With r2SCAN + Boltzmann transport, we obtain for ScPtGa (Pnma) (remark: this method missed its lab check) a ρph along the a axis at 673 K of 52.1 μΩ-cm, a phonon-limited electrical resistivity along b at 673 K of 61.6 μΩ-cm, a ρph along the c axis at 673 K of 97.1 μΩ-cm and a directionally averaged electron-phonon resistivity at 673 K of 65.6 μΩ-cm.